According to r²SCAN, ScNi6Ge6 (P6/mmm) has a reflectivity at 450 nm of 45 %, a reflectivity at 550 nm of 51 %, a reflectivity at 633 nm of 50 % and a reflectivity at 650 nm of 49 %.

According to r²SCAN, Cd$_3$Tb (Cmcm, orthorhombic) has a reflectivity at 450 nm of 52 %, a reflectivity at 550 nm of 59 %, a reflectivity at 633 nm of 62 % and a reflectivity at 650 nm of 63 %.

At the r2SCAN+rVV10 level, Ni3PtSe8 (R-3m) shows a reflectivity at 450 nm of 49 %, a reflectivity at 550 nm of 49 %, a reflectivity at 633 nm of 51 % and a reflectivity at 650 nm of 50 %.

According to r²SCAN, Ba2Ni (P42/mnm) has a reflectivity at 450 nm of 52 %, a reflectivity at 550 nm of 55 %, a reflectivity at 633 nm of 56 % and a reflectivity at 650 nm of 56 %.